| crystal | symmetry | system | theory | remark | substitutional energy [eV] |
|---|---|---|---|---|---|
| Au2Cu3 | P4/m, tetragonal | substitutional Ni impurity at the Au site, 1/12 substitution | r²SCAN | - | 0.33 |
| Pd2Al | Pnma, orthorhombic | substitutional Ga impurity at the Pd site (site 2 of 2), 1/16 substitution | MACE-MPA-0 (machine-learned potential) | - | 0.73 |
| δ-MoN | P63mc | La substituting for Mo (site 1 of 2), 1 in 16 | r²SCAN | doubtful | 2.02 |
| HgB4O7 | Pmn2_1, orthorhombic | substitutional Al impurity at the B site (site 2 of 2), 1/16 substitution | BLYP | doubtful: it includes the strain energy of another functional's geometry | -0.99 |
| Rb2Po3 | Cc, monoclinic | substitutional Ba impurity at the Rb site (site 2 of 2), 1/12 substitution | r²SCAN | - | -1.63 |
| InAlBi2 | I-42d, tetragonal | substitutional Zn impurity at the In site, 1/8 substitution | r²SCAN | - | 0.52 |
| InSbTe2 | P4/mmm | Pb substituting for Sb, 1 in 8 | N12 | doubtful: it includes the strain energy of another functional's geometry | -0.28 |
| BaCa3Pd | I4mm, tetragonal | substitutional Co impurity at the Pd site, 1/5 substitution | PET-OMat-S (machine-learned potential) | - | 2.15 |
| Zr2S3Te | C2/m, monoclinic | substitutional As impurity at the S site (site 2 of 3), 1/18 substitution | r²SCAN+rVV10 | - | 2.35 |
| Mg4IrZn | I4/m, tetragonal | substitutional Ag impurity at the Ir site, 1/10 substitution | GGA-PBEsol | doubtful | 0.79 |
| ScZr2PdCu2Al3 | Amm2, orthorhombic | substitutional Cd impurity at the Pd site, 1/4 substitution | GGA-PBEsol | - | 2.24 |
| HfTa2Nb2C5 | R-3m, rhombohedral | substitutional W impurity at the Ta site, 1/8 substitution | mBEEF | doubtful: it includes the strain energy of another functional's geometry | 1.82 |
| rock-salt PbSe | Fm-3m | Ca substituting for Pb, 1 in 16 | r²SCAN+SOC | - | -3.34 |
| TaMo3Se6Te2 | P3m1, trigonal | substitutional Sc impurity at the Mo site (site 2 of 3), 1/9 substitution | SevenNet-l3i5 (machine-learned potential) | doubtful: it includes the strain energy of another functional's geometry | -1.47 |
| Ba4Mg3Ag | P4/mmm | Au substituting for Mg (14-fold site), 1 in 12 | HSE | - | -0.97 |
| KIrS2 | R3m, rhombohedral | substitutional Se impurity at the S site (site 1 of 2), 1/14 substitution | HSE | doubtful: it includes the strain energy of another functional's geometry | 0.24 |
| Au2Cu13 | P-1, triclinic | substitutional Li impurity at the Au site, 1/4 substitution | HSE | - | -0.12 |
| Sr3CaHf4O12 | Pm | Ti substituting for Hf (site 2 of 2), 1 in 8 | GGA-PBEsol | - | 1.12 |
| Zr3Ti3SiAs2 | P31m, trigonal | substitutional Bi impurity at the As site, 1/6 substitution | r²SCAN | - | 2.49 |
| CaCuO2 | P4/mmm, tetragonal | substitutional Nb impurity at the Ca site, 1/8 substitution | r²SCAN+rVV10 | doubtful | 0.78 |
| RhAgTe4 | P2/m, monoclinic | substitutional Cu impurity at the Ag site, 1/4 substitution | DFT-LDA | doubtful: it includes the strain energy of another functional's geometry | 0.12 |
| Hf3Ge2 | P4/mbm, tetragonal | substitutional Pt impurity at the Ge site, 1/12 substitution | GGA-PBEsol | - | 0.23 |
| MgIrO4 | Pnc2 | P substituting for O (next to 2 Ir and 1 Mg), 1 in 16 | r²SCAN | doubtful | 1.37 |
| CsRb4Br5 | Immm, orthorhombic | substitutional K impurity at the Rb site (site 2 of 2), 1/12 substitution | r²SCAN | - | 0.07 |
| Ti2Rh | I4/mmm, tetragonal | substitutional Ga impurity at the Rh site, 1/9 substitution | GGA-PBEsol | - | 1.19 |
| Pb3S2Se | P4/mmm | Sn substituting for Pb (next to 5 S and 1 Se), 1 in 12 | GAM | doubtful: it includes the strain energy of another functional's geometry | 0.09 |
| tiemannite (HgSe) | - | substitutional Cr impurity at the Hg site, 1/16 substitution | DFT-LDA | doubtful: it includes the strain energy of another functional's geometry | 1.03 |
| HfAg3S4 | P-43m, cubic | substitutional vanadium impurity at the Hf site, 1/4 substitution | r²SCAN | - | 0.81 |
| Mg2Sc2Ir4B | I4/mmm, tetragonal | substitutional C impurity at the B site, 1/4 substitution | DFT-LDA | doubtful: it includes the strain energy of another functional's geometry | 1.41 |
| La6Al7 | R-3m | Y substituting for La (16-fold site), 1 in 12 | PET-OMat-S (machine-learned potential) | - | 0.12 |
| HfZr3Bi4 | Pmmn | Ta substituting for Hf, 1 in 4 | optB88-vdW | doubtful: it includes the strain energy of another functional's geometry | 1.14 |
| NbW3S6Se2 | Imm2, orthorhombic | substitutional Sb impurity at the Se site, 1/4 substitution | PET-MAD-S 1.6 (machine-learned potential) | doubtful: it includes the strain energy of another functional's geometry | 1.75 |